DFT results

formula; system; functional; remark; ΔE‡ of the lowest-barrier hop from H on metal to hydroxyl, defect charge -1 [eV]
H interstitial in 3:2:1 (In:Ga:Zn) amorphous In-Ga-Zn oxide; site-averaged value; DD-PBE0; "a learned potential made the glass; not checked against measurements; only 14 of 32 sites gave a value; in r2SCAN it would probably ionise first at some sites; a larger cell would probably lower r2SCAN's barrier at some sites"; 0.96